Calculated properties

Compound  Case  Method  Remark  Result
4H-SiC  Mo<sub>C</sub>, on the 2b site with 4 Si neighbours at a mean 1.88 Å  r²SCAN with HSE06 band edges  less sure for a partly filled d or f shell; the host's gap may be too narrow  double donor level (+1/+2) above E<sub>v</sub> 1.30 eV; double donor level (+1/+2) below E<sub>c</sub> 1.84 eV; donor level (0/+1) above E<sub>v</sub> 1.81 eV; donor level (0/+1) below E<sub>c</sub> 1.33 eV; acceptor level (−1/0) above E<sub>v</sub> 3.02 eV; acceptor level (−1/0) below E<sub>c</sub> 0.12 eV
monoclinic HfO<sub>2</sub>  N<sub>O</sub>–Al<sub>Hf</sub> complex, in its lowest form at each charge  r2SCAN  not checked against measurements  triple donor level (+2/+3) above E<sub>v</sub> 0.73 eV; rate of change with pressure of E<sub>T</sub> − E<sub>V</sub> for the (+3/+2) level -13 meV/GPa; pressure dependence of the (+3/+2) level depth below E<sub>C</sub>, d(E<sub>C</sub> − E<sub>T</sub>)/dP 18 meV/GPa